Q: What does r²SCAN-D4//ωB97X-D3(BJ) give for the gas-phase dissociation PMe2(tBu) → PMe2 + tBu (remark: not checked against measurements)?
A: The bond dissociation energy at 0 K is 2.41 eV.

Q: What does ωB97M-V//ωB97X-D3(BJ) give for the gas-phase dissociation VHEt3 → VEt3 + H (remark: not checked against measurements)?
A: The bond dissociation energy at 0 K is 2.11 eV.

Task: estimate the B2GP-PLYP-D3(BJ)//ωB97X-D3(BJ) result for the gas-phase dissociation AsH2(hmds) → AsH(hmds) + H (hmds: bis(trimethylsilyl)amido) (remark: not checked against measurements).
Answer: bond dissociation energy at 0 K 2.76 eV

Q: What does CCSD(T)//ωB97X-D3(BJ) give for the gas-phase dissociation GaMe(NHtBu) → GaMe + NHtBu (remark: not checked against measurements)?
A: The bond dissociation energy at 0 K is 1.91 eV.

Task: estimate the r²SCAN-D4//ωB97X-D3(BJ) result for the gas-phase dissociation MgCp(vinyl) → MgCp + C2H3 (remark: not checked against measurements).
Answer: bond dissociation energy at 0 K 2.80 eV

Q: What does ωB97M-V//ωB97X-D3(BJ) give for Cl atom loss from gaseous WCl₅(NiPr₂) to form WCl₄(NiPr₂) (remark: not checked against measurements)?
A: The bond dissociation energy at 0 K is 1.64 eV.

Task: estimate the CCSD(T)//ωB97X-D3(BJ) result for the gas-phase dissociation B(CH2SiMe3)Cl2 → B(CH2SiMe3)Cl + Cl (remark: not checked against measurements).
Answer: bond dissociation energy at 0 K 5.20 eV

Task: estimate the CCSD(T)//ωB97X-D3(BJ) result for the gas-phase dissociation AsMe2(NHtBu) → AsMe2 + NHtBu (remark: not checked against measurements).
Answer: bond dissociation energy at 0 K 2.77 eV

Task: estimate the CCSD(T)//ωB97X-D3(BJ) result for the gas-phase dissociation Ru(allyl)I(CO) → Ru(allyl)(CO) + I (remark: not checked against measurements; some of this molecule's thresholds have a large triples correction).
Answer: bond dissociation energy at 0 K 3.02 eV

Task: estimate the ωB97M-V//ωB97X-D3(BJ) result for the gas-phase dissociation Cu(acac)(py) → Cu(py) + acac (acac: acetylacetonato, py: pyridine) (remark: not checked against measurements).
Answer: bond dissociation energy at 0 K 4.14 eV

Q: What does CCSD(T)//ωB97X-D3(BJ) give for the gas-phase dissociation AlMe2(Me-amd) → AlMe2 + Me-amd (Me-amd: N,N'-dimethylacetamidinato) (remark: not checked against measurements)?
A: The bond dissociation energy at 0 K is 5.20 eV.

Q: What does CCSD(T)//ωB97X-D3(BJ) give for the gas-phase dissociation Se(OH)(OtBu) → Se(OH) + OtBu (remark: not checked against measurements)?
A: The bond dissociation energy at 0 K is 2.61 eV.

Task: estimate the CCSD(T)//ωB97X-D3(BJ) result for the gas-phase dissociation TiH(NHMe)3 → Ti(NHMe)3 + H (remark: not checked against measurements).
Answer: bond dissociation energy at 0 K 2.88 eV

Q: What does B2GP-PLYP-D3(BJ)//ωB97X-D3(BJ) give for the gas-phase dissociation SbCl2(OiPr) → SbCl2 + OiPr (remark: not checked against measurements)?
A: The bond dissociation energy at 0 K is 3.27 eV.

Task: estimate the PBE0-D3(BJ)//ωB97X-D3(BJ) result for the gas-phase dissociation SbCl3(OMe2) → SbCl2(OMe2) + Cl (remark: not checked against measurements).
Answer: bond dissociation energy at 0 K 3.41 eV

Task: estimate the CCSD(T)//ωB97X-D3(BJ) result for the gas-phase dissociation MoEtCl4 → MoEtCl3 + Cl (remark: not checked against measurements; some of this molecule's thresholds have a large triples correction).
Answer: bond dissociation energy at 0 K 2.20 eV